{"compound": "bare GaN(10-10)", "system": "surface N atom (bonded to 3 Ga, and to C of the adsorbate; 0.1 Å below the adsorbate-free surface's top heavy atom) beside intact adsorbed Mo(CO)6, coverage 1.01 per nm²", "method": "r²SCAN+rVV10", "length of the shortest nitrogen–gallium bond [Å]": 1.96, "length of the longest nitrogen–gallium bond [Å]": 2.00, "N–C bond length to the adsorbate [Å]": 1.38}